Calculated properties

With rev-vdW-DF2, we obtain for an ordered monolayer of the amine C12H27N (R-NH2 → RNH2*, R = dodecyl) on bare Co(0001) (5.44 molecules per nm², 2 per cell) a no. of gauche bonds in tails of 0 per cell, an average number of molecule–surface bonds of 1 per molecule and a mean d(N_mol–Co_surf) of 2.16 Å. With harmonic transition-state theory on RPBE//rev-vdW-DF2, we obtain for CHCHCCH_ad → CHCHC_ad + CH_ad on NiSi(010) (Ni/Si-term., b < a < c) (remark: a much lower path may exist) a log₁₀ of the forward rate constant k_f (s⁻¹) at 200 °C of -6.8, a log₁₀ of the forward rate constant k_f (s⁻¹) at 300 °C of -3.3, a log₁₀ of the forward rate constant k_f (s⁻¹) at 400 °C of -0.9 and a log10 of the reverse rate coefficient in s⁻¹ per surface site at 300 °C, for unit coverages of the reacting species of -3.2. Calculations on HfPdGa (P6̄2c, hexagonal) (r2SCAN-relaxed structure) with PBEsol + Boltzmann transport with a constant mean free path (remark: the same calculation in r2SCAN missed its lab check; so anisotropic that a polycrystal's value can lie far from the mean) yield a single-band carrier concentration at 295 K from the absolute value of the mean R_H of 0.672 ×10²² cm⁻³ and a Hall mobility at 295 K divided by the mean free path in nm of 2.37 cm2/V·s. With optB88-vdW//rev-vdW-DF2, we obtain for the reaction Al(N(CH3)2)2(CH3)* → Al(N(CH3)2)2* + CH3* on Al-terminated γ-TiAl(110) (remark: this method puts whole depositions too far uphill) a ΔE_rxn (species adsorbed separately) of 0.36 eV. Calculations on HfO₂ (Pca2₁) doped with Ce at 6.25% of the cation sublattice ((111) layer strained biaxially by -3%, random alloy modelled by a single Hf₃₀Ce₂O₆₄ SQS, no domain walls, long axis as 1 and polarization direction as 3, fluorite taken as the nonpolar reference) with r2SCAN meta-GGA (remark: not checked against measurements) yield a piezoelectric stress coefficient e33 of -1.87 C/m², a piezoelectric stress coefficient e31 of -1.31 C/m², a piezoelectric stress coefficient e32 of -1.60 C/m², a piezoelectric stress coefficient e15 of -0.11 C/m² and a piezoelectric stress coefficient e24 of 0.78 C/m². With r2SCAN+rVV10, we obtain for the etch step (*O)2SiF2 + HF(g) → (*O)SiF3 + *OH (HF breaking the Si-O back bond, with a neighbouring group of the surface as the proton's relay) on α-quartz SiO2(0001) with 9.7 geminal silanols per nm² (1.44 nm² cell) (remark: the saddle covers only a later part of the step) an interatomic Si-F distance in the activated complex (bond made by the reaction) of 1.66 Å, a O-H distance at the transition state (a bond that the reaction forms, shorter of two) of 1.00 Å, a O-H distance at the transition state (a bond that the reaction forms, longer of two) of 1.82 Å, a r(F-H) at the TS, bond broken of 1.58 Å, a r(O-H) at the TS, bond broken of 1.00 Å and a r(Si-O) at the TS, bond broken of 1.74 Å. With ωB97M-V//ωB97X-D3(BJ), we obtain for the gas-phase electron–SF₄Br collision process yielding the SF₃Br⁺ fragment ion, a neutral F atom and 2 free electrons (remark: not checked against measurements; a species has a lower, rearranged form; the neutral has a lower form) an E_th (thermochemical, 0 K) of 11.06 eV. With r2SCAN meta-GGA, we obtain for cobalt disilicide (Fm3̄m, cubic) (fluorite lattice, stretched by the same strain in all directions in the (100) plane, thickness free to change) an out-of-plane strain at 12% biaxial strain of -8.6 %.